First-principles data

With r2SCAN+D3(BJ), we obtain for HfZr$_2$S$_3$Se$_3$ (space group Cm) a volume of 24.0 Å³/atom.
With r2SCAN meta-GGA, we obtain for XA-type Fe$_2$CoSi a volume of 10.8 Å³/atom.